Formula & Space group & Functional & Result \\
\hline
Au3MoTe4 & P-43m & mBEEF & V/N 31 A^3/atom \\
AlBiLa2O6 & I4/m & SCAN+rVV10 & median photon energy hν for optical transitions 7.349 eV \\